Calculated properties

bare Cu(111), reaction EtSH → SEt* + H* (by S-H scission; EtSH = ethanethiol), 0.88 nm² cell, gas at 10 Pa by transition-state theory on optB88-vdW//r2SCAN+rVV10 (remark: r2SCAN+rVV10 missed its lab check on sticking probabilities) → Arrhenius activation energy of the reaction from the adsorbed state (250 °C) 0.42 eV, log10 of the rate constant of the reaction from the adsorbed state in s⁻¹ (250 °C) 8.9, log10 of the reverse rate constant in s⁻¹ (250 °C) 4.1, log10 of the reaction probability per collision (250 °C) -0.9
gaseous Mo(OH)2, name: dihydroxomolybdenum by ωB97X-D3(BJ) → Mo-O distance (center to ligand) 1.909 Å, O-Mo-O angle 138 degrees
first intermediate in the aqueous cleavage of the Si-N bond of Si(OH)-NH at a corner of the cage Si4(NH)6, whose other corners bear H (a cluster model of silicon nitride) by F⁻, 3 further explicit waters, etchant at 1 mol/L, associative path; at this point: adduct by B3LYP-D4/C-PCM → Si-N distance (bond to the leaving group) 1.857 Å, Si-F distance (new bond) 1.845 Å, angle between the new bond and the bond to the leaving group 176 degrees
wurtzite zinc(II) oxide in P63mc, no. 186, Cu-on-Zn substitution (Cu(Zn)), charge +1, spin 1, about C1 symmetry, nucleus: O with 1 Cu at 1.89 Å and 3 Zn at 2.03 to 2.04 Å, 1.89 Å from the atom with the most spin, mean of 2 alike by HSE → net p spin on the atom (in its PAW sphere) 0.229 electrons
amorphous InGaZnO4 (cooled at 3 K/ps), O atom (of a hydroxyl; neighbours Ga at 1.90 Å (which has 4 O), Ga at 2.03 Å (5 O); H at 0.978 Å; 0.98 Å from the defect) at interstitial H (charge +1; as a hydroxyl; nearest metals Ga at 2.3 Å, Ga at 2.4 Å, In at 2.6 Å, Ga at 3.0 Å and Ga at 3.0 Å) by r2SCAN ΔSCF (remark: a learned potential made the glass; without the cell's charged background, about 0.2 eV higher per unit of positive charge) → core-level O 1s binding-energy shift (relative to its element's mean in the defect-free film) 1.34 eV
Sn_Al defect 4.3 Å beneath the Al/Rh-terminated (110) surface of RhAl by r2SCAN+rVV10 on rescaled rev-vdW-DF2 geometries (remark: the same calculation in rev-vdW-DF2 missed its lab check on pure metals) → substitution energy (Sn taken from solid α-Sn, Al returned to solid Al) 2.22 eV
gaseous Mn(EtCp)⁺, cation of: (ethylcyclopentadienyl)manganese by ωB97M-V//ωB97X-D3(BJ) → ground-state spin multiplicity 6
diamond cubic Si in Fd-3m, interstitial Re, charge -1, spin 1, about Td symmetry, nucleus: Si with 4 Si at 2.36 Å, 6.08 Å from the atom with the most spin, mean of 24 alike by PBEsol on HSE06 geometries (remark: sensitive to the k-mesh; the isotropic part lacks core polarization) → isotropic ²⁹Si hyperfine coupling a -6.99 MHz, axial ²⁹Si hyperfine coupling b (A∥ = a + 2b) -0.32 MHz